formula; space group; case; functional; remark; result; experimental value
chromium cobalt palladium nitride (CrCo2PdN); P4/mmm; +2.4% uniaxial strain along [001]; MS1; -; "R(589 nm) 46.10 %; n at 589 nm 3.076; k (589 nm) 2.493; n at 193 nm 1.348; k (193 nm) 1.724"; -
zinc oxide (ZnO); P3m1; -; HSE; -; "R(589 nm) 11.86 %; n at 589 nm 2.050; k (589 nm) 0.000; n at 193 nm 1.887; k (193 nm) 0.333"; ZnO (hexagonal, P63mc): refractive index 2.02 (anisotropic)
intermetallic Zn5Al2; I4/mmm; at 2.5 GPa; GGA-PBEsol; -; "R(589 nm) 76.70 %; n at 589 nm 3.395; k (589 nm) 6.242; n at 193 nm 0.186; k (193 nm) 1.939"; -
Hf2CN; C2/m; at 1.5 GPa; r²SCAN; -; "R(589 nm) 43.44 %; n at 589 nm 0.952; k (589 nm) 1.709; n at 193 nm 2.506; k (193 nm) 1.784"; -
Al4GaN4As; I-4m2; -1.5% uniaxial strain along [001]; GGA-PBEsol; doubtful; "R(589 nm) 9.164 %; n at 589 nm 1.834; k (589 nm) 0.212"; -
Zr3NbTi2Ge4; Amm2; -1.6% biaxial strain in the (100) plane; r²SCAN; -; "R(589 nm) 49.12 %; n at 589 nm 3.417; k (589 nm) 2.712; n at 193 nm 2.271; k (193 nm) 2.543"; -
intermetallic TiNiAl3; P3m1; on the lattice of TiAgAl3; r²SCAN; -; "R(589 nm) 41.90 %; n at 589 nm 2.997; k (589 nm) 2.158; n at 193 nm 0.962; k (193 nm) 2.489"; -
In3Ga3NSb5; Pmm2; -; r²SCAN; -; "R(589 nm) 69.24 %; n at 589 nm 2.544; k (589 nm) 4.530; k (193 nm) 2.154"; -
intermetallic Zr2Al3; Fdd2; -2% biaxial strain in the (001) plane; GGA-PBEsol; -; "R(589 nm) 52.43 %; n at 589 nm 3.602; k (589 nm) 3.019; n at 193 nm 1.498; k (193 nm) 2.807"; -
manganese niobium sulfide (MnNbS4); P2/m; on the lattice of NbWS4; rev-vdW-DF2; -; "R(589 nm) 32.21 %; n at 589 nm 2.981; k (589 nm) 1.319; n at 193 nm 1.500; k (193 nm) 1.693"; -
potassium silver chloride (KAgCl3); R-3c; started as R3c; r²SCAN; doubtful: two programs disagree under PBEsol; R(589 nm) 23.24 %; -
tungsten silicide (WSi2); Pnma; -; LAK; -; "R(589 nm) 42.19 %; n at 589 nm 4.531; k (589 nm) 0.871; n at 193 nm 3.095; k (193 nm) 3.519"; WSi2 (C11b, I4/mmm): refractive index 3.793 (single crystal, at 400 nm, in the basal plane, reflectivity and ellipsometry)
indium gallium aluminum arsenide (In4Ga3AlAs8); P-4m2; on the lattice of In4Ga3AlSb8; r²SCAN; -; "R(589 nm) 41.04 %; n at 589 nm 3.436; k (193 nm) 2.064"; -
TiAlO3; Pnma; +4.5% biaxial strain in the (001) plane; BEEF-vdW; -; "R(589 nm) 13.04 %; n at 589 nm 1.994; k (589 nm) 0.456; n at 193 nm 2.307; k (193 nm) 1.639"; -
intermetallic CsCd4Bi3; P4/mmm; -; r2SCAN-L; -; "R(589 nm) 50.93 %; n at 589 nm 3.909; k (589 nm) 2.787; n at 193 nm 0.564; k (193 nm) 1.568"; -
intermetallic TaCrIr6; P4/mmm; -; revTPSS; -; "R(589 nm) 62.08 %; k (589 nm) 4.143; n at 193 nm 1.034; k (193 nm) 2.234"; -